PBEsol ΔSCF on r2SCAN+rVV10 geometries predicts that a C atom (in CH3; bonded to 3 H, and to Si of the surface) of reacted AlMe3 (split into C2H6Al (on Si) and CH3 (on Si)) on bare Si(111), with adatoms and rest atoms (2×2) (coverage 0.65 per nm²) (remark: its lab check passed, but had no case like this; the real surface's full reconstruction is left out; other products may be lower) has a C 1s BE (vs. E_vac of the adsorbate-free surface, one-point calibration to experiment) of 288.60 eV.
HSE06 ΔSCF on r2SCAN+rVV10 geometries predicts that a C atom (in C6H16NSi; bonded to 3 H and C; C-C 1.53 Å) of reacted SiH3(NiPr2) (split into C6H16NSi (on Ga and N) and H (on Ga)) on pristine GaN (10-10) facet (surface coverage 1.01 nm⁻²) (remark: its lab check passed, but had no case like this; other products may be lower) has a C 1s BE (vs. E_vac of the adsorbate-free surface, one-point calibration to experiment) of 289.75 eV.
HSE06 ΔSCF on r2SCAN+rVV10 geometries predicts that a C atom (bonded to H, N and 2 C; one of 4 alike) of intact adsorbed bis(N,N'-diisopropylacetamidinato)magnesium on SiO2(101) (α-cristobalite, single SiOH: 4.9 nm⁻²) (surface coverage 0.61 nm⁻²) (remark: its lab check passed, but had no case like this; at best metastable, as a reacted form is lower) has a C 1s BE (vs. E_vac of the adsorbate-free surface, one-point calibration to experiment) of 291.01 eV.
HSE06 ΔSCF on r2SCAN+rVV10 geometries gives a C atom (in a molecule with no bond to the surface; bonded to 2 C and 2 Co) of intact adsorbed dicobalt hexacarbonyl tert-butylacetylene on β-Si3N4(0001) termination carrying 6.0 NH2 + 6.0 NH per nm² (surface coverage 0.67 nm⁻²) (remark: its lab check passed, but had no case like this; less sure, as electrons probably drifted into a level that the hole pulls down) a C 1s BE (vs. E_vac of the adsorbate-free surface, one-point calibration to experiment) of 289.34 eV.
HSE06 ΔSCF on r2SCAN+rVV10 geometries predicts that a C atom (bonded to 3 H and C) of intact adsorbed EtCOOH on clean Ge(100)-p(2×2) with buckled dimers (surface coverage 0.78 nm⁻²) has a C 1s BE (vs. E_vac of the adsorbate-free surface, one-point calibration to experiment) of 290.20 eV.
PBEsol ΔSCF on r2SCAN+rVV10 geometries gives a C atom (bonded to 3 H and Al) of intact adsorbed AlMe2(OiPr) on bare cubic TaN(100), distorted (coverage 0.65 per nm²) (remark: its lab check passed, but had no case like this; the thin slab distorts; the surface is metastable, as it has a lower form; the slab is probably too thin, so it may be 0.4 eV off; the hole is probably overscreened in this small cell) a binding energy of the C 1s photoemission line (zero at the Fermi level, calibrated using one measured line) of 284.68 eV.
r2SCAN ΔSCF on r2SCAN+rVV10 geometries gives a C atom (bonded to 3 H and Si; one of 3 alike) of intact adsorbed SiMe3Cl on clean m-HfO2(001) (surface coverage 0.95 nm⁻²) (remark: its lab check passed, but had no case like this; the surface is metastable, as it has a lower form; at best metastable, as a reacted form is lower; a bond of the surface opens) a C 1s BE (vs. E_vac of the adsorbate-free surface, one-point calibration to experiment) of 290.37 eV.
r2SCAN ΔSCF on r2SCAN+rVV10 geometries predicts that a C atom (bonded to O and Ru, and to 3 W of the surface; one of 2 alike) of intact adsorbed tricarbonyl(1,3-cyclohexadiene)ruthenium on bare W(110) surface (surface coverage 0.88 nm⁻²) (remark: its lab check passed, but had no case like this; partly dissociated, with a bond stretched by over 18%) has a binding energy of the C 1s photoemission line (zero at the Fermi level, calibrated using one measured line) of 284.66 eV.
HSE06 ΔSCF on r2SCAN+rVV10 geometries predicts that a C atom (bonded to H and 2 C; C-C 1.38 to 1.41 Å) of intact adsorbed Pt(MeCp)Me3 on pristine GaAs (110) facet (surface coverage 0.74 nm⁻²) (remark: its lab check passed, but had no case like this; partly dissociated, with a bond stretched by over 18%) has a C 1s BE (vs. E_vac of the adsorbate-free surface, one-point calibration to experiment) of 288.85 eV.
PBEsol ΔSCF on r2SCAN+rVV10 geometries gives a C atom (in C2H3O2, which has no bond to the surface; bonded to 2 O and C) of reacted acetic acid (split into C2H3O2 (with no bond to the surface) and H (on N)) on (10-10) surface of AlN with one NH2 group bound to each outermost aluminum atom and one hydrogen atom to each outermost nitrogen atom (surface coverage 1.08 nm⁻²) (remark: its lab check passed, but had no case like this; other products may be lower) a C 1s BE (vs. E_vac of the adsorbate-free surface, one-point calibration to experiment) of 291.94 eV.
HSE06 ΔSCF on r2SCAN+rVV10 geometries gives a C atom (in C7H20NSi, which has no bond to the surface; bonded to 2 H, N and C; one of 2 alike) of reacted SiMe3(NEt2) (turned into C7H20NSi (with H from the slab, with no bond to the surface)) on surface-hydroxylated anatase TiO2(001) (4.7 OH_t/nm²) (surface coverage 0.78 nm⁻²) (remark: its lab check passed, but had no case like this; the real surface's full reconstruction is left out; other products may be lower) a C 1s BE (vs. E_vac of the adsorbate-free surface, one-point calibration to experiment) of 292.30 eV.
RPBE ΔSCF on r2SCAN+rVV10 geometries predicts that a C atom (in CH3; bonded to 3 H, and to 3 Co of the surface; one of 3 alike) of the adsorbed product of the step AlMe* → Al* + Me* (earlier: AlMe3 monomer dissociates at its bond to Me, then the fragment gives Me to the face) on bare Co(0001) surface (surface coverage 1.19 nm⁻²) (remark: its lab check passed, but had no case like this; the product may have lower forms) has a binding energy of the C 1s photoemission line (zero at the Fermi level, calibrated using one measured line) of 283.97 eV.
r2SCAN ΔSCF on r2SCAN+rVV10 geometries gives a C atom (in a molecule with no bond to the surface; bonded to 3 H and O; 7.3 Å above the adsorbate-free surface's top heavy atom) of intact adsorbed Hf(OMe)4 on H/Ru(0001) (1 ML, fcc hollow) (surface coverage 0.99 nm⁻²) (remark: its lab check passed, but had no case like this; the hole is probably overscreened in this small cell; a charge-transfer final state, so the main line may lie higher) a binding energy of the C 1s photoemission line (zero at the Fermi level, calibrated using one measured line) of 287.55 eV.
HSE06 ΔSCF on r2SCAN+rVV10 geometries predicts that a C atom (in CH3O3S, which has no bond to the surface; bonded to 3 H and S) of reacted MeSO3H (split into CH3O3S (with no bond to the surface) and H (on N)) on amorphous Si2N2O slab with 1.7 NH2/nm², 3.4 OH/nm² and 3.4 NH/nm² on its surface (surface coverage 0.85 nm⁻²) (remark: its lab check passed, but had no case like this; one small patch, and a learned potential made the glass; the surface is metastable, as it has a lower form; other products may be lower) has a C 1s BE (vs. E_vac of the adsorbate-free surface, one-point calibration to experiment) of 290.19 eV.
r2SCAN ΔSCF on r2SCAN+rVV10 geometries gives a C atom (in C2H5Zn; bonded to 2 H, C and Zn) of the adsorbed product of the step O-H* + ZnEt2 → O-ZnEt* + C2H6 on hydroxylated hexagonal La2O3(0001) surface at a coverage of 10.0 OH nm⁻² (surface coverage 0.83 nm⁻²) (remark: its lab check passed, but had no case like this; one of several forms of this termination; the surface is metastable, as it has a lower form; the product may have lower forms; a little less sure, as it converged slowly) a C 1s BE (vs. E_vac of the adsorbate-free surface, one-point calibration to experiment) of 287.45 eV.
r2SCAN ΔSCF on r2SCAN+rVV10 geometries predicts that a C atom (in C10H9Co2O4; bonded to 2 C and 2 Co) of reacted dicobalt hexacarbonyl tert-butylacetylene (split into C10H9Co2O4 (on Ir), 2 × CO (on Ir) and H (on Ir)) on bare Ir(111) surface (surface coverage 0.63 nm⁻²) (remark: its lab check passed, but had no case like this; other products may be lower) has a binding energy of the C 1s photoemission line (zero at the Fermi level, calibrated using one measured line) of 283.38 eV.
HSE06 ΔSCF gives an added C atom (bonded to 1 H at 1.11 Å and 3 Si at 1.96 to 1.97 Å; 2.8 Å into the Si0.75Ge0.25 from the Si0.75Ge0.25/SiO2 interface at the channel's upper face) at C on Si's site with added H (charge 0; spin moment 1 μB; 3.1 Å into the Si0.75Ge0.25 from the Si0.75Ge0.25/SiO2 interface at the channel's upper face) in a stack of HfO2/SiO2 on Si0.75Ge0.25(001) strained to Si (remark: atoms' shifts narrowly missed their lab check; one small model of the interface; the alloy is an ordered stand-in; the mean of any spin-split line) a C 1s core-level energy below the Si0.75Ge0.25 valence band maximum, with one-point calibration to experiment of 283.66 eV.
PBEsol ΔSCF on r2SCAN+rVV10 geometries predicts that a C atom (in C5H7O2; bonded to H and 2 C) of reacted acetylacetone (enol) (split into C5H7O2 (on Y) and H (on O)) on bixbyite-phase Y2O3 (111) surface after fluorination (3.1 × 10¹⁴ bridging F atoms/cm²) (surface coverage 0.52 nm⁻²) (remark: its lab check passed, but had no case like this; other products may be lower) has a C 1s BE (vs. E_vac of the adsorbate-free surface, one-point calibration to experiment) of 289.18 eV.
PBEsol ΔSCF on r2SCAN+rVV10 geometries predicts that a C atom (in CH3O3S; bonded to 3 H and S) of reacted MeSO3H (split into CH3O3S (on Cu) and H (on O)) on pristine Cu2O (111) facet (surface coverage 0.81 nm⁻²) (remark: its lab check passed, but had no case like this; another termination may be more stable; the surface is metastable, as it has a lower form; includes a rearrangement of the slab; other products may be lower; less sure, as electrons probably drifted into a level that the hole pulls down) has a C 1s BE (vs. E_vac of the adsorbate-free surface, one-point calibration to experiment) of 290.88 eV.
RPBE ΔSCF on r2SCAN+rVV10 geometries gives a C atom (bonded to H and 2 C, and to Si of the surface) of intact adsorbed Ru(EtCp)2 on bare Pnma-NiSi(010) (shortest cell edge along b) (surface coverage 0.44 nm⁻²) (remark: its lab check passed, but had no case like this; the thin slab distorts; the surface is metastable, as it has a lower form; partly dissociated, with a bond stretched by over 18%) a binding energy of the C 1s photoemission line (zero at the Fermi level, calibrated using one measured line) of 284.20 eV.
RPBE ΔSCF on r2SCAN+rVV10 geometries gives a C atom (in C12H35HfN4; bonded to 2 H, N and C; one of 4 alike) of reacted Hf(NEtMe)4 (turned into C12H35HfN4 (with H3 from the slab, on O)) on TiN(111) slab capped by a complete O plane in place of the next N plane, with one O–H bond per three capping O atoms (surface coverage 0.62 nm⁻²) (remark: its lab check passed, but had no case like this; an idealized termination; other products may be lower; the hole is probably overscreened in this small cell) a binding energy of the C 1s photoemission line (zero at the Fermi level, calibrated using one measured line) of 287.29 eV.
RPBE ΔSCF on r2SCAN+rVV10 geometries gives a C atom (in C3H9Si; bonded to 3 H and Si; one of 3 alike) of the adsorbed product of the step SiMe3(NMe2) → SiMe3* + NMe2* on bare Au(111) (coverage 0.86 per nm²) (remark: its lab check passed, but had no case like this; the real surface's full reconstruction is left out; the product may have lower forms) a binding energy of the C 1s photoemission line (zero at the Fermi level, calibrated using one measured line) of 283.63 eV.
r2SCAN ΔSCF on r2SCAN+rVV10 geometries gives a C atom (in C12H33N4Zr; bonded to 2 H, N and C; one of 4 alike) of reacted Zr(NEtMe)4 (turned into C12H33N4Zr (with H from the slab, on Ga and O)) on amorphous InGaZnO4 surface at a coverage of 6.9 OH per nm² (surface coverage 0.43 nm⁻²) (remark: its lab check passed, but had no case like this; one small patch, and a learned potential made the glass; the surface is metastable, as it has a lower form; other products may be lower) a C 1s BE (vs. E_vac of the adsorbate-free surface, one-point calibration to experiment) of 290.27 eV.
PBEsol ΔSCF on r2SCAN+rVV10 geometries predicts that a C atom (in CO; bonded to O, and to 3 Al of the surface) of the adsorbed product of the step Co(C5H5)(CO)* → Co(C5H5)* + CO* (earlier: CoCp(CO)2 dissociates at its bond to CO) on bare Al(111) (coverage 0.91 per nm²) (remark: its lab check passed, but had no case like this; the product may have lower forms) has a binding energy of the C 1s photoemission line (zero at the Fermi level, calibrated using one measured line) of 284.71 eV.